DFT results

LaZnIn in P63/mmc was studied in r2SCAN, where its mean La spin magnetic moment including the spin polarization it induces equals 0.11 μ_B. TiMnRhAl in I-4m2, No. 119 was studied in r2SCAN, where its mean Mn spin magnetic moment including the spin polarization it induces equals 3.83 μ_B. ZrTiAl in Cmcm, No. 63 was studied in r2SCAN, where its mean Ti spin magnetic moment including the spin polarization it induces equals 0.48 μ_B. EuHPO4 in P21/c, No. 14 was studied in r2SCAN+U, where its mean Eu spin magnetic moment including the spin polarization it induces equals 7 μ_B. BaAuF6 in C2/m, No. 12 was studied in r2SCAN, where its mean Au spin magnetic moment including the spin polarization it induces equals 1 μ_B. CsTiVF6 in Imma, No. 74 was studied in r2SCAN+U, where its mean Ti spin magnetic moment including the spin polarization it induces equals 1 μ_B and its mean V spin magnetic moment including the spin polarization it induces equals 3 μ_B. Li2EuGeSeS3 in Cm, No. 8 was studied in r2SCAN+U, where its mean Eu spin magnetic moment including the spin polarization it induces equals 6.99 μ_B. Within r2SCAN+U, BiCo2BP2O10 in P21/m, No. 11 is found to have a mean Co spin magnetic moment including the spin polarization it induces of 3 μ_B.